Computed values

## gaseous BaMe2, name: dimethylbarium
ωB97X-D3(BJ) results
Hirshfeld charge on the Ba atom: 0.94 e
Hirshfeld charge on each methyl ligand: -0.47 e